A neutral Mg vacancy (14-fold site) in Mg<sub>8</sub>YAg<sub>4</sub> [#12] (26-atom cell, μ<sub>i</sub> = μ<sub>i</sub>(pure element)) was studied in hybrid DFT (HSE06) (remark: doubtful: it includes the strain energy of another functional's geometry), where its formation enthalpy equals 1.14 eV.